Relaxed structures from a DFT study of these cases:
- bulk polar (Pca21) Hf0.5Zr0.5O2; ordered alloy, stress-free
- bulk fluorite-type CoSi2; stress-free
- a shorted capacitor of polar (Pca21) Hf0.5Zr0.5O2 (001) between Si-ended CoSi2(001) electrodes; 8 cation planes thick, ordered alloy, fluorite-type CoSi2 strained to fit the film, abrupt single-domain model

They can include metastable forms, forms that only their symmetry keeps from distorting, and reference structures, such as a clean host or a free molecule. Many lattices were held, and may come from another functional. Learned potentials proposed many of the starting structures, and made any amorphous part.

A periodic stack of film and electrode (6 Co, 1 H, 8 Hf, 33 O, 16 Si and 8 Zr atoms), relaxed in r2SCAN+rVV10 with its third lattice vector free:
72
Lattice="0.0015 5.0351 0 -5.2453 0 0 0.0847 0.0277 31.3312" pbc="T T T"
O -1.862 0.941 0.677
O -4.492 1.596 0.698
O -1.185 3.6 1.232
O -3.831 3.979 1.227
Hf -5.052 2.618 2.47
Zr -2.435 4.981 2.468
O -0.681 0.952 3.241
O -3.311 1.629 3.221
O -1.382 3.616 3.756
O -4.024 3.981 3.759
Zr -2.766 2.617 5.011
Hf -0.146 4.961 5.007
O -1.893 0.922 5.751
O -4.521 1.597 5.78
O -1.182 3.603 6.294
O -3.826 3.974 6.295
Hf -5.06 2.625 7.543
Zr -2.44 4.977 7.545
O -0.687 0.955 8.313
O -3.316 1.632 8.291
O -1.385 3.615 8.826
O -4.026 3.985 8.833
Zr -2.77 2.62 10.084
Hf -0.15 4.964 10.078
O -1.896 0.924 10.822
O -4.525 1.598 10.853
O -1.184 3.603 11.358
O -3.831 3.975 11.373
Hf -5.066 2.623 12.617
Zr -2.444 4.984 12.612
O -0.691 0.957 13.395
O -3.316 1.635 13.358
O -1.393 3.619 13.88
O -4.031 3.985 13.924
Zr -2.793 2.64 15.159
Hf -0.174 4.946 15.157
O -1.896 0.924 15.924
O -4.529 1.601 15.919
O -1.265 3.556 16.384
O -3.893 4.003 16.498
Hf -5.062 2.631 17.676
Zr -2.386 5.022 17.702
O -3.958 1.098 18.571
O -1.384 1.627 18.574
O -0.8 4.149 18.705
H -3.505 3.556 18.816
Si -4.111 0.956 20.333
Si -1.534 1.798 20.319
Si -0.625 4.337 20.41
Si -3.299 3.452 20.485
Co -2.39 0.124 21.47
Co -5.053 2.609 21.475
Si -3.732 1.349 22.972
Si -1.106 1.37 22.979
Si -3.71 3.873 22.993
Si -1.091 3.884 22.992
Co -5.031 0.112 24.356
Co -2.412 2.604 24.356
Si -3.723 3.877 25.726
Si -1.1 3.873 25.727
Si -3.714 1.362 25.779
Si -1.093 1.355 25.776
Co -2.411 0.065 27.182
Co -5.03 2.65 27.18
Si -1.211 3.763 28.412
Si -3.843 3.995 28.413
Si -0.944 1.239 28.535
Si -3.578 1.471 28.53
O -1.314 3.771 30.092
O -3.938 3.968 30.092
Zr -2.679 2.647 31.253
Hf -0.052 4.972 31.301

A periodic stack of film and electrode (6 Co, 1 H, 8 Hf, 33 O, 16 Si and 8 Zr atoms), relaxed in r2SCAN+rVV10 with its third lattice vector free:
72
Lattice="0.0015 5.0351 0 -5.2453 0 0 -2.2773 2.3684 31.1912" pbc="T T T"
O -4.421 1.576 0.688
O -1.828 1.05 0.884
O -1.168 3.634 1.12
O -3.799 3.988 1.161
Hf -5.078 2.585 2.421
Zr -2.479 4.968 2.493
O -3.371 1.591 3.241
O -0.7 0.951 3.27
O -1.418 3.585 3.704
O -4.073 3.938 3.725
Zr -2.79 2.583 5
Hf -5.411 4.937 4.996
O -1.919 0.887 5.735
O -4.536 1.558 5.785
O -1.202 3.568 6.268
O -3.843 3.941 6.271
Hf -5.079 2.596 7.532
Zr -2.463 4.946 7.533
O -0.707 0.923 8.292
O -3.331 1.606 8.273
O -1.402 3.585 8.811
O -4.045 3.961 8.813
Zr -2.79 2.587 10.069
Hf -5.417 4.941 10.063
O -1.925 0.885 10.794
O -4.555 1.587 10.816
O -1.208 3.574 11.353
O -3.851 3.957 11.351
Hf -5.071 2.611 12.598
Zr -2.453 4.94 12.602
O -3.308 1.63 13.3
O -5.924 5.945 13.327
O -1.38 3.577 13.894
O -4.027 3.974 13.895
Zr -2.791 2.565 15.118
Hf -5.422 4.967 15.116
O -4.562 1.621 15.83
O -1.934 5.9 15.8
O -1.223 3.559 16.464
O -3.868 3.987 16.464
Hf -4.995 2.705 17.661
Zr -2.375 4.837 17.697
O -6.239 6.251 18.336
O -3.63 6.361 18.341
Si -6.283 3.758 19.982
Si -3.691 3.763 19.986
Si -6.289 6.269 20.057
Si -3.628 6.256 20.061
Co -2.358 2.491 21.303
Co -4.979 5.059 21.311
Si -6.294 3.777 22.718
Si -3.665 3.778 22.725
Si -6.289 6.295 22.766
Si -3.668 6.296 22.763
Co -4.983 2.534 24.106
Co -2.352 5.021 24.108
Si -6.283 3.769 25.483
Si -3.66 3.784 25.5
Si -6.297 6.287 25.495
Si -3.674 6.3 25.459
Co -4.949 5.066 26.945
Co -2.388 2.485 26.95
Si -5.942 3.445 28.062
Si -3.274 4.13 28.163
Si -6.656 5.934 28.185
Si -4.103 6.692 28.194
H -6.03 3.592 29.589
O -3.396 3.937 29.801
O -6.575 6.116 29.845
O -3.993 6.477 29.842
Hf -2.515 2.385 31.098
Zr -4.979 5.008 31.105
